Calculated properties

HSE06 on r2SCAN geometries gives an In atom (bonded to 6 O at 2.02 to 2.60 Å) in amorphous In-Ga-O with In:Ga = 3:1 (quenched sample no. 7, free of defects) (remark: such values missed their lab check, which had only other elements; a learned potential made the glass) a quadrupole coupling constant C_Q of ¹¹⁵In of 365 MHz.

HSE06 on r2SCAN geometries gives an In atom (bonded to 6 O; 3.74 Å from the defect) at an O vacancy holding one H (charge +1; as H on metal; the missing O was bonded to 2 Ga and 1 Zn; nearest metals Ga at 1.7 Å, Zn at 2.1 Å, Ga at 2.8 Å, Zn at 2.9 Å and In at 3.4 Å) in amorphous multicomponent oxide with In, Ga and Zn cations in a mole ratio of 2:1:2 (remark: such values missed their lab check, which had only other elements; a learned potential made the glass; includes a lasting rearrangement of the glass) a quadrupole coupling constant C_Q of ¹¹⁵In of -141 MHz.

HSE06 on r2SCAN geometries predicts that an In atom (bonded to 5 O at 2.00 to 2.26 Å) in non-crystalline In2O3 (quenched sample no. 6, free of defects) (remark: such values missed their lab check, which had only other elements; a learned potential made the glass) has a quadrupole coupling constant C_Q of ¹¹⁵In of 242 MHz.

LAK on r2SCAN geometries gives an In atom (bonded to 6 O; 3.83 Å from the defect) at an O vacancy (charge 0; the missing O was bonded to 4 In; nearest metals In at 1.9 Å, In at 1.9 Å, In at 2.3 Å, In at 2.4 Å and In at 3.8 Å) in amorphous In-Zn-O with In:Zn = 5:1 (remark: such values missed their lab check, which had only other elements; a learned potential made the glass; it may ionize in a larger cell) a quadrupole coupling constant C_Q of ¹¹⁵In of 89 MHz.

HSE06 on r2SCAN geometries predicts that an In atom (bonded to 5 O at 2.10 to 2.32 Å) in amorphous multicomponent oxide with In, Ga and Zn cations in a mole ratio of 10:1:1 (quenched sample no. 5, free of defects) (remark: such values missed their lab check, which had only other elements; a learned potential made the glass) has a quadrupole coupling constant C_Q of ¹¹⁵In of 76 MHz.

HSE06 on r2SCAN geometries gives an In atom (bonded to 5 O; 3.96 Å from the defect) at an O vacancy holding one H (charge +1; as H on metal; the missing O was bonded to 4 In; nearest metals In at 1.9 Å, In at 2.4 Å, In at 2.4 Å, In at 2.8 Å and Zn at 3.5 Å) in amorphous In-Zn-O with In:Zn = 2:1 (remark: such values missed their lab check, which had only other elements; a learned potential made the glass) a quadrupole coupling constant C_Q of ¹¹⁵In of 447 MHz.

HSE06 on r2SCAN geometries predicts that an In atom (bonded to 6 O at 2.08 to 2.52 Å) in amorphous In-Zn oxide (In:Zn = 1:5) (defect-free, quenched sample 5) (remark: such values missed their lab check, which had only other elements; a learned potential made the glass) has a quadrupole coupling constant C_Q of ¹¹⁵In of -196 MHz.

r²SCAN predicts that an In atom (bonded to 4 O; 3.43 Å from the defect) at an O vacancy holding one H (charge -1; as H on metal; the missing O was bonded to 4 In; nearest metals In at 2.0 Å, In at 2.2 Å, In at 2.4 Å, In at 2.6 Å and Ga at 3.4 Å) in amorphous In-Ga-O with In:Ga = 2:1 (remark: such values missed their lab check, which had only other elements; a learned potential made the glass; it may ionize in a larger cell; metals trap two of the electrons, and in HSE06 such forms are almost never as stable as charge +1; includes a lasting rearrangement of the glass) has a quadrupole coupling constant C_Q of ¹¹⁵In of -121 MHz and a ηQ of 0.74.

r²SCAN gives an In atom (bonded to 5 O; 3.23 Å from the defect) at an O vacancy (charge +2; the missing O was bonded to 1 In, 1 Ga and 1 Zn; nearest metals Zn at 2.3 Å, In at 2.4 Å, Ga at 2.6 Å, In at 3.0 Å and In at 3.2 Å) in amorphous multicomponent oxide with In, Ga and Zn cations in a mole ratio of 2:3:1 (remark: such values missed their lab check, which had only other elements; a learned potential made the glass; includes a lasting rearrangement of the glass) a quadrupole coupling constant C_Q of ¹¹⁵In of 190 MHz and a ηQ of 0.85.

r²SCAN predicts that an In atom (bonded to 5 O at 2.00 to 2.32 Å) in amorphous In-Ga-Zn oxide (In:Ga:Zn = 3:2:1) (defect-free, quenched sample 5) (remark: such values missed their lab check, which had only other elements; a learned potential made the glass) has a quadrupole coupling constant C_Q of ¹¹⁵In of -293 MHz and a ηQ of 0.86.

r²SCAN gives an In atom (bonded to 5 O; 3.44 Å from the defect) at interstitial H (charge +1; as a hydroxyl; nearest metals In at 2.5 Å, In at 2.5 Å, In at 2.8 Å, In at 3.0 Å and In at 3.3 Å) in amorphous multicomponent oxide with In, Ga and Zn cations in a mole ratio of 4:1:1 (remark: such values missed their lab check, which had only other elements; a learned potential made the glass) a quadrupole coupling constant C_Q of ¹¹⁵In of 240 MHz and a ηQ of 0.23.

LAK on r2SCAN geometries predicts that an In atom (bonded to 6 O; 2.78 Å from the defect) at interstitial H (charge -1; as a hydroxyl; nearest metals In at 2.4 Å, Ga at 2.6 Å, In at 2.8 Å, Ga at 3.1 Å and Ga at 3.3 Å) in amorphous In-Ga-O with In:Ga = 1:1 (remark: such values missed their lab check, which had only other elements; a learned potential made the glass; metals trap two of the electrons, and in HSE06 such forms are almost never as stable as charge +1) has a quadrupole coupling constant C_Q of ¹¹⁵In of -216 MHz.

r²SCAN gives an In atom (bonded to 5 O; 3.67 Å from the defect) at an O vacancy (charge +2; the missing O was bonded to 1 In and 2 Ga; nearest metals Ga at 2.1 Å, Ga at 2.2 Å, In at 2.9 Å, In at 3.3 Å and Ga at 3.4 Å) in amorphous In-Ga-O with In:Ga = 1:2 (remark: such values missed their lab check, which had only other elements; a learned potential made the glass) a quadrupole coupling constant C_Q of ¹¹⁵In of 314 MHz and a ηQ of 0.57.

LAK on r2SCAN geometries gives an In atom (bonded to 5 O; 3.04 Å from the defect) at interstitial H (charge +1; as a hydroxyl; nearest metals Zn at 2.6 Å, In at 2.7 Å, In at 3.0 Å, In at 3.0 Å and In at 3.0 Å) in amorphous In-Ga-Zn oxide (In:Ga:Zn = 2:1:1) (remark: such values missed their lab check, which had only other elements; a learned potential made the glass; includes a lasting rearrangement of the glass) a quadrupole coupling constant C_Q of ¹¹⁵In of 181 MHz.

HSE06 on r2SCAN geometries predicts that an In atom (bonded to 5 O; 3.64 Å from the defect) at an O vacancy (charge 0; the missing O was bonded to 2 Ga; nearest metals Ga at 1.7 Å, Ga at 1.7 Å, Zn at 2.7 Å, Ga at 2.9 Å and Zn at 3.1 Å) in amorphous multicomponent oxide with In, Ga and Zn cations in a mole ratio of 1:4:1 (remark: such values missed their lab check, which had only other elements; a learned potential made the glass) has a quadrupole coupling constant C_Q of ¹¹⁵In of 132 MHz.

r²SCAN gives an In atom (bonded to 5 O; 3.79 Å from the defect) at an O vacancy holding one H (charge -1; as H on metal; the missing O was bonded to 2 In and 2 Zn; nearest metals Zn at 1.9 Å, In at 2.1 Å, Zn at 2.4 Å, In at 2.5 Å and Zn at 2.9 Å) in amorphous In-Zn-O with In:Zn = 1:2 (remark: such values missed their lab check, which had only other elements; a learned potential made the glass; it may ionize in a larger cell; metals trap two of the electrons, and in HSE06 such forms are almost never as stable as charge +1; includes a lasting rearrangement of the glass) a quadrupole coupling constant C_Q of ¹¹⁵In of 153 MHz and a ηQ of 0.17.

r²SCAN predicts that an In atom (bonded to 6 O; 3.48 Å from the defect) at an O vacancy holding one H (charge +1; as H on metal; the missing O was bonded to 1 In, 1 Ga and 1 Zn; nearest metals Ga at 1.7 Å, Zn at 1.8 Å, In at 2.3 Å, Zn at 3.4 Å and In at 3.5 Å) in amorphous multicomponent oxide with In, Ga and Zn cations in a mole ratio of 5:1:3 (remark: such values missed their lab check, which had only other elements; a learned potential made the glass) has a quadrupole coupling constant C_Q of ¹¹⁵In of 113 MHz and a ηQ of 0.40.

r²SCAN gives an In atom (bonded to 5 O; to 6 O without the defect; 2.06 Å from the defect) at an O vacancy (charge 0; the missing O was bonded to 1 In and 2 Zn; nearest metals Zn at 1.6 Å, Zn at 1.6 Å, In at 2.1 Å, Zn at 2.8 Å and In at 3.0 Å) in amorphous multicomponent oxide with In, Ga and Zn cations in a mole ratio of 1:1:2 (remark: such values missed their lab check, which had only other elements; a learned potential made the glass) a quadrupole coupling constant C_Q of ¹¹⁵In of -126 MHz and a ηQ of 0.71.

HSE06 on r2SCAN geometries predicts that an In atom (bonded to 5 O; 2.68 Å from the defect) at interstitial H (charge +1; as a hydroxyl; nearest metals Ga at 2.2 Å, Zn at 2.4 Å, Zn at 2.4 Å, Zn at 2.5 Å and In at 2.7 Å) in amorphous InGaZnO4 (cooled at 3 K/ps) (remark: such values missed their lab check, which had only other elements; a learned potential made the glass) has a quadrupole coupling constant C_Q of ¹¹⁵In of 302 MHz.

LAK on r2SCAN geometries predicts that an In atom (with a share of the trapped electrons; neighbours O at 2.07, 2.11 and 2.19 Å; nearest metal In at 2.75 Å; 4.09 Å from the defect) at interstitial H (charge -1; as a hydroxyl; nearest metals Zn at 2.5 Å, In at 2.6 Å, Zn at 2.9 Å, In at 2.9 Å and Zn at 3.4 Å) in amorphous multicomponent oxide with In, Ga and Zn cations in a mole ratio of 1:1:4 (remark: such values missed their lab check, which had only other elements; a learned potential made the glass; metals trap two of the electrons, and in HSE06 such forms are almost never as stable as charge +1; includes a lasting rearrangement of the glass) has a quadrupole coupling constant C_Q of ¹¹⁵In of 244 MHz and a ηQ of 0.86.

HSE06 on r2SCAN geometries predicts that an In atom (with a share of the trapped electrons; neighbours O at 2.08, 2.11, 2.45 and 2.55 Å; nearest metal Zn at 2.55 Å; 1.84 Å from the defect) at an O vacancy (charge 0; the missing O was bonded to 1 In and 2 Zn; nearest metals Zn at 1.7 Å, In at 1.8 Å, Zn at 2.3 Å, Zn at 3.4 Å and Zn at 3.5 Å) in amorphous In-Zn-O with In:Zn = 1:1 (remark: such values missed their lab check, which had only other elements; a learned potential made the glass; the structure isn't a minimum in HSE06; the sign means little, as η is near 1) has a quadrupole coupling constant C_Q of ¹¹⁵In of -442 MHz and a ηQ of 0.87.